Within ωB97M-V//ωB97X-D3(BJ), gaseous Au(C2H4) (name: (ethylene)gold) is found to have a cation energy change on optimisation from the neutral molecule's geometry of -0.24 eV and an energy of the optimised anion (weakly bound fragments) relative to the anion at the neutral geometry of -0.94 eV. An added Ti atom (bonded to 6 O at 1.77 to 2.65 Å; 3.2 Å into the monoclinic HfO2(010) from the electrode's outer plane) at Ti on Hf's site (3.2 Å into the monoclinic HfO2(010) from the electrode's outer plane) in a stack of TiN(001)/m-HfO₂(010)/TiN(001) stack with 3.7 extra O atoms per nm² was studied in PBEsol ΔSCF on r²SCAN geometries (remark: atoms' shifts narrowly missed their lab check; one small model of the interface; a final state screened by an electron from the metal, up to 1 eV under the poorly screened one), where its E_B(Ti 2p3/2) relative to E_F, calibrated to one measured peak equals 457.01 eV, its Ti 2p binding energy shift with respect to the average peak position within the electrode without the defect equals 1.58 eV, its initial-state contribution to the Ti 2p core-level shift relative to the mean line position inside the electrode without the defect equals 1.47 eV and its screening contribution to the Ti 2p binding-energy shift, referenced to the average inside the electrode of the defect-free stack equals 0.11 eV.